With optB86b-vdW on r²SCAN geometries, we obtain for scandium diffusing by the vacancy mechanism in palladium silicide [P-62m] (Pd-site species + V_Pd pair, chemical-potential range cut off by elemental precipitation or spontaneous vacancies, stability against other compounds not imposed) (remark: the same calculation in r2SCAN missed its lab check; diffusion in real samples may be far faster) a diffusion activation energy at the equilibrium vacancy concentration under Pd-rich conditions of 2.77 eV and a diffusion activation energy at the equilibrium vacancy concentration under Si-rich conditions of 1.76 eV.
With HSE06, we obtain for Zr on C's site in C [Fd-3m] (in its lowest form at each charge) a lowest principal value of the defect elastic dipole, q = +1, Fermi energy at the valence-band maximum (expansion positive) of 26.2 eV, an elastic dipole tensor, middle principal component, q = +1, EF at VBM, positive if the defect expands the lattice of 48.2 eV and a largest principal value of the elastic dipole tensor in charge state +1 with the Fermi level at the VBM (positive for lattice expansion) of 62.9 eV.
Calculations on one molybdenum atom adsorbed on the bare (0001) face of β-phase Si3N4 with r²SCAN+rVV10 (remark: the surface is metastable, as it has a lower form) yield a shortest distance to an N atom at the transition state of the lowest-barrier hop of 1.76 Å, a hTS of the easiest hop (zero at the clean surface's outermost atom) of 1.23 Å, a q_Bader at the saddle point of the easiest hop of 0.93 e and an abs(μ_spin) on the adatom (Hirshfeld, easiest-hop saddle) of 2.69 μ_B.
With RPBE, we obtain for titanium dioxide [I41/amd] (anatase, uniaxial-stress tensile loading along [100]) (remark: not checked against measurements; in r2SCAN an instability sets in before the peak) an engineering tensile strain at peak stress of 20 %.
Calculations on a Ga atom (with a share of the trapped electrons; neighbours O at 1.86, 1.94 and 2.00 Å; nearest metal Zn at 2.47 Å; 1.85 Å from the defect) at an O vacancy (charge 0; the missing O was bonded to 2 Ga and 1 Zn; nearest metals Zn at 1.5 Å, Ga at 1.8 Å, Ga at 2.1 Å, Zn at 3.1 Å and Zn at 3.3 Å) in amorphous InGaZnO_x (In/Ga/Zn molar ratio 1/1/2) with LAK ΔSCF on r²SCAN geometries (remark: not checked against measurements; a learned potential made the glass; includes a lasting rearrangement of the glass) yield a Ga 2p core-level shift (CLS) from the mean Ga binding energy in the pristine film of -0.55 eV.
With PBEsol, we obtain for gallium antimonide [F-43m] (pure shear stress on the (001) plane in the [110] direction) (remark: the same calculation in r2SCAN missed its lab check) a τ_ideal (true shear stress, first peak) of 6.56 GPa.
With r²SCAN, we obtain for SrF2 [Fm-3m] (fluorite-type structure, in shear on (111) along [11-2], other stresses relaxed) a shear-induced dilatation at 1.4% shear strain of 0.0 %, a shear-induced dilatation at 3.5% shear strain of 0.0 %, a shear-induced dilatation at 7% shear strain of 0.0 %, a shear-induced dilatation at 10.5% shear strain of 0.1 %, a shear-induced dilatation at 14% shear strain of 0.2 % and a shear-induced dilatation at 17.5% shear strain of 0.5 %.
Calculations on the surface reaction RhH(PF3)4(ads) → RhH(PF3)3(ads) + PF3(ads) on CO-covered Rh(111) (5.7 CO per nm²) (surface cell area 1.57 nm²) with r²SCAN+rVV10//rev-vdW-DF2 (remark: the same calculation in rev-vdW-DF2 missed its lab check on clean surfaces' barriers; the slab's lower magnetic state isn't used) yield a transition-state energy relative to the adsorbed reactant of 0.09 eV.
Calculations on the point defect Nb_Pb in ordered PbZr0.5Ti0.5O3 [R3m] (Wyckoff 3a site, 9-fold coordinated by O, mean neighbour distance 2.77 Å) with DD-RSH-CAM (remark: a lower state may be missing; less sure for a partly filled d or f shell) yield a charge-state transition level (3+/2+) referenced to the VBM of 2.56 eV and a charge-state transition level (3+/2+) under the CBM of 1.86 eV.
Calculations on S on O's site next to Zr on Si's site in α-quartz SiO2 [P3221] (charge +1, spin 1/2, about C1 symmetry) with DD-PBE0 on HSE06 geometries yield a combined contribution of all oxygen atoms to the net spin magnetisation of 0.11 electrons, a combined contribution of all sulfur atoms to the net spin magnetisation of 0.89 electrons, a combined contribution of all silicon atoms to the net spin magnetisation of 0.01 electrons and a combined contribution of all zirconium atoms to the net spin magnetisation of -0.01 electrons.
Calculations on one Kr atom in GeS2 glass (energetically preferred site in one glass model, centered 3.7 Å from the nearest atom of the unperturbed network, closest approach Kr–S at 3.71 Å, guest at rest) with r²SCAN+rVV10 (remark: a learned potential made the glass) yield a Bader topological charge of Kr of 0.00 e, a greatest distance moved by any atom of the glass of 0.02 Å and a strain energy of the glass network of 0.00 eV.
With DD-r²SCAN, we obtain for As on N's site next to F on N's site in wurtzite GaN [P63mc] (net spin 0 μB at charge +2 and 1 μB at charge +1, in a metastable form at charge +2) (remark: one charge is never the lowest (negative U); one vibration describes it poorly; such barriers missed their lab check, and real ones can be far lower) a classical hole capture barrier at charge +1 from the configuration coordinate diagram of 0.42 eV.
Calculations on the reaction of H3PO4 with Si(OH)3–OSiH3 (model compound for SiO2) that cleaves the Si–O linkage in aqueous solution (explicit solvation by 3 further H2O, 1 mol dm⁻³ etchant, by an associative mechanism) with DLPNO-CCSD(T)/CBS//B3LYP-D4 plus ωB97M-V/SMD solvation (remark: this method missed its lab check) yield a ΔGRC relative to isolated reactants (T = 25 °C) of 20.1 kJ/mol.
With rev-vdW-DF2, we obtain for an ordered monolayer of the alkyne C8H6 (R-C≡CH → RCC* + ½ H2, R = phenyl) on clean Co(0001) single-crystal surface (remark: this kind of calculation missed its lab check) a surface coverage that minimizes the energy per molecule (out of 3.17, 3.81 and 4.76) of 3.17 molecules/nm².
With PBEsol on r²SCAN geometries, we obtain for one impact of a neutral 25 eV He atom on W(100) without adsorbates (θ = 0°, trajectory passing 1.16 Å from one outermost W and 1.63 Å from a second outermost W, substrate at 0 K, snapshot at the projectile's peak force) (remark: not checked against measurements; one trajectory, not a mean) a potential energy referenced to the undisturbed surface and a distant projectile of 21.53 eV.
With HSE06-D3(BJ)//r²SCAN+rVV10, we obtain for the etch step (*O)Si(OH)3 + H2O(g) + H2O(g) → *OH + H2O(g) + Si(OH)4(g) (H2O breaking the last Si-O back bond, with a second H2O as the proton's relay; once the site has reacted with 2 H2O) on amorphous Si2N2O with 1.7 × 10¹⁴ NH2/cm², 3.4 × 10¹⁴ OH/cm² and 3.4 × 10¹⁴ NH/cm² (reaction site: Si, initial bonds to O: 1.62, 1.63, 1.63 and 1.68 Å, bond broken: 1.68 Å, cell area: 1.18 nm²) (remark: r2SCAN+rVV10 missed its lab check on barriers; a higher saddle may lie on the way; its edge-sharing tetrahedra may be unusually reactive; one patch of a glass that a learned potential made; one site of one small amorphous model; the saddle covers only a later part of the step; the saddle covers only part of the step; the surface is metastable, as it has a lower form) a reverse activation barrier with respect to the adsorbed final state of 2.37 eV.
Calculations on an H atom (of a hydroxyl; nearest O at 0.994 and 1.78 Å; its O has Zn at 1.98 Å (which has 4 O), Zn at 2.12 Å (4 O), Zn at 2.25 Å (3 O)) at interstitial H (charge -1; as a hydroxyl; nearest metals Zn at 2.5 Å, Zn at 2.5 Å, Zn at 2.8 Å, Zn at 2.9 Å and Ga at 3.0 Å) in amorphous Ga-Zn oxide (Ga:Zn = 1:5) with r²SCAN (remark: such values missed their lab check, which had only other elements; a learned potential made the glass; metals trap two of the electrons, and in HSE06 such forms are almost never as stable as charge +1; includes a lasting rearrangement of the glass) yield a ²H NMR quadrupolar coupling parameter C_Q of 0.212 MHz and a η (EFG) of 0.02.
With r²SCAN, we obtain for the Y_Hf–F_O complex in ordered Hf0.5Zr0.5O2 [Pc] (polar orthorhombic polymorph, (001) planes occupied alternately by hafnium and zirconium, defect of net charge -2 at the oxygen position 2.04 to 2.16 Å from 2 Zr and 2.13 Å from 1 Hf) a net Bader charge of one oxygen atom located 3.3 Å from the centre of the defect of -1.34 e, a net Bader charge of one oxygen atom located 3.4 Å from the centre of the defect of -1.35 e, a net Bader charge of one oxygen atom located 3.5 Å from the centre of the defect of -1.35 e, a net Bader charge of one oxygen atom located 3.7 Å from the centre of the defect of -1.32 e, a net Bader charge of one oxygen atom located 3.8 Å from the centre of the defect of -1.34 e and a net Bader charge of one zirconium atom located 4.3 Å from the centre of the defect of 2.65 e.
With ωB97M-V/C-PCM//B3LYP-D4, we obtain for the aqueous cleavage of the Si-N bond of SiF3-N(SiH3)2 (a cluster model of silicon nitride) by acid hydrolysis with H3O⁺ (2 further explicit waters, etchant at 1 mol/L, associative path) (remark: this method missed its lab check; in ωB97M-V/SMD it lies below a neighboring minimum, so is no barrier from that side) a G_rel of the 3rd TS (H transfer, T = 25 °C, zero at separated reactants) of 41.2 kJ/mol.
Calculations on Ti(C6H6)* dissociation to Ti* + C6H6* over N/Ti-terminated TiN(100) with harmonic transition-state theory on r²SCAN+rVV10//rev-vdW-DF2 (remark: the same calculation in rev-vdW-DF2 missed its lab check on barriers) yield a log₁₀ of the forward rate constant kf (s⁻¹) at 200 °C of -7.3, a log₁₀ of the forward rate constant kf (s⁻¹) at 300 °C of -3.6, a log₁₀ of the forward rate constant kf (s⁻¹) at 400 °C of -0.9 and a base-10 logarithm of the per-site reverse rate constant in s⁻¹ at 300 °C and unit coverages of 13.1.
Calculations on adsorbed AlI3 on Al-terminated Al3Ta(110) carrying 17.9 pre-adsorbed Ta per nm² (surface cell area 1.4 nm²) with rev-vdW-DF2 (remark: an adsorbed state may be short-lived; it may split as it lands) yield a q_Bader(ads) of -0.86 e, a change in surface work function after adsorption of -0.12 eV and a top harmonic vibrational frequency of the adsorbed species of 283 1/cm.
Calculations on copper diffusing by the vacancy mechanism in Mo3Al [Pm-3n] (substituting for Mo, as a complex with a vacant Mo site) with PBEsol on r²SCAN geometries (remark: not checked against measurements; an upper bound; activation energies built on it missed their lab check) yield a diffusion barrier along [010] of 3.16 eV, an upper-bound activation energy for migration in three dimensions of 3.33 eV and a highest transition-state energy among the impurity hops, referenced to the ground-state impurity–vacancy complex of 1.80 eV.
With PBE0-D3(BJ)/SMD//B3LYP-D4, we obtain for the reaction of NH3 with Al(OH)2(H2O)–OAl(OH)2(H2O) (model compound for Al2O3) that cleaves the Al–O linkage in aqueous solution (with 3 extra explicit water molecules and 1 M etchant, route where the new group first attaches to the metal) (remark: this method missed its lab check; includes the metal's uptake of water; the metal may hold too few waters; forms with a further bridge, which can be much lower, were left out) a free energy of the product complex with respect to the isolated reactants at 25 °C of 1.9 kJ/mol.
Calculations on Be on Al's site in wurtzite AlN [P63mc] (charge 0, spin 1/2, about C3v symmetry, nucleus: Be with 3 N at 1.72 Å, part of the defect, 2.57 Å from the atom with the most spin) with HSE06 yield a smallest-magnitude principal ⁹Be hyperfine value of 0.12 MHz, a middle in absolute value of the three ⁹Be principal hyperfine couplings of 1.89 MHz and a largest-magnitude principal ⁹Be hyperfine value of 1.89 MHz.